Computed values

| compound | space group | system | method | remark | result |
|---|---|---|---|---|---|
| one S atom on suspended monolayer graphene with a mono-H-terminated V6 vacancy (6 terminated rim atoms) | - | - | HSE06-D3(BJ) on r2SCAN+rVV10 geometries | r2SCAN+rVV10 missed the one such barrier measured; partly strain, at r2SCAN+rVV10's lattice constant | energy relative to the free atom (at the transition state for passing through) -0.07 eV; energy relative to an adatom on the pristine sheet (at the transition state for passing through) 0.46 eV |
| Si-O bond breaking by acid hydrolysis (H₃O⁺, aqueous) in the SiF₃-OSiH₃ cluster model of SiO₂ | - | extra explicit waters: 6, etchant: 1 M, mechanism: associative | ωB97M-V/C-PCM//B3LYP-D4 | this method missed its lab check; probably too high, as the hydronium must stay beside the bond | Gibbs energy of the product complex relative to the separated reactants (25 °C) 45.5 kJ/mol |
| 3C-silicon carbide | F-43m, No. 216 | point defect Ag_Si, 3C polytype, charge +1, spin 1, about C3v symmetry, nucleus: Si with 4 C at 1.85 to 1.88 Å, 1.85 Å from the atom with the most spin, mean of 6 alike | HSE06 | the isotropic part lacks core polarization | isotropic ²⁹Si hyperfine coupling a 9.22 MHz; axial ²⁹Si hyperfine coupling b (A∥ = a + 2b) -0.35 MHz |
| the transition state of the gas-phase oxidative addition Pt(CH2CHCH2)2 + HCl → PtH(CH2CHCH2)2Cl | - | singlet path | ωB97X-D3(BJ) | - | Cl-H distance (breaking bond) 1.83 Å; Cl-H Mayer bond order (breaking bond) 0.30; Pt-Cl distance (forming bond) 2.59 Å; Pt-Cl Mayer bond order (forming bond) 0.45; Pt-H distance (forming bond) 1.59 Å; Pt-H Mayer bond order (forming bond) 0.59 |
| H_i in the interfacial region of SiO₂ on Ge(001) | - | within amorphous SiO₂, 0.4 Å off interface 2, attached to 1 O in charge state q = +1, to 1 O in charge state q = -1 | TASK | one site in one model; includes a wider rearrangement of the stack; its rebonding leaves an atom further out short of a bond; the H stays a proton, with its electrons on the stack's own atoms; its depth differs with its charge; the same calculation in HSE06 missed its lab check | effective correlation energy U (charge 0) -0.81 eV |
| gaseous GaCl3(OMe2) | - | name: trichloro(dimethyl ether)gallium | G0W0@ωB97X-D3(BJ)//ωB97X-D3(BJ) | not checked against measurements | binding energy of occupied level 20 (counted from the highest, with levels of like energy grouped) 27.4 eV; binding energy of occupied level 21 (counted from the highest, with levels of like energy grouped) 34.0 eV |
| boron carbide (B₄C) | Cm, No. 8 | point defect Cl_C, Wyckoff 2a site, 4-fold coordinated by B, mean neighbour distance 1.56 Å | r2SCAN with HSE06 band edges | an unsure finite-size correction | zero phonon line (electron capture at charge +3) 2.01 eV; relaxation energy (electron capture at charge +3) 0.19 eV; mean phonon energy (electron capture at charge +3) 83 meV; lower bound on the Huang Rhys factor (electron capture at charge +3) 2.3; classical barrier to nonradiative capture (electron capture at charge +3) 4.40 eV; emission width at 300 K (electron capture at charge +3) 0.31 eV |
| clean Cu(111) surface | - | gain peak (mostly the antisymmetric deformation of CH3 bonded to C) in the infrared difference spectrum (after less before, reacting groups only, field normal to the surface, 20 cm-1 line width) of the step EtSH → SEt* + H* (EtSH dissociates at a bond to H), cell covering 0.9 square nanometres | r2SCAN+rVV10 | not checked against measurements; the product may have lower forms | infrared intensity gained (per cell, as that of one line of the same height) 6.1 km/mol |
| (Bi, Sc) co-substituted perovskite CaTiO₃ (2 Bi on Ca sites and 2 Sc on Ti sites per 8 formula units) | - | one quasi-random realization, no residual stress | LDA | not checked against measurements; the perovskite cell's tilts and polarity may come from its cation order | energy relative to 0.75 perovskite CaTiO3 + 0.25 perovskite BiScO3 94.8 meV per formula unit |
| 0.25 ML O(hcp)/Ru(0001)-(2×2) | - | C atom (bonded to 2 H and 2 C; one of 2 alike) of intact adsorbed BuPO3H2, adsorption density 0.57 nm⁻² | r2SCAN+rVV10 | - | bond length C-H 1.10 Å; shortest bond length C-C 1.52 Å; longest bond length C-C 1.53 Å; height above the adsorbate-free surface's top heavy atom 2.8 Å |
| bulkward diffusion of O at C54-phase TiSi₂(131) (Si/Ti termination) | - | axis order a < b < c, 1.4 O·nm⁻², most stable surface site → most stable subsurface site within the first 2.15 Å | rev-vdW-DF2 | not checked against measurements | overall barrier (without zero-point energy) 2.19 eV; zero-point correction to the barrier -0.02 eV; rate prefactor (300 °C) 7.3e+12 s⁻¹ |
| ZB indium phosphide | - | Si_In-C_P, q = 0, C3v | RPBE at r2SCAN's lattice | further local modes may be missing | bond length Si-C (at the defect, 64-site cell, one k-point) 1.898 Å |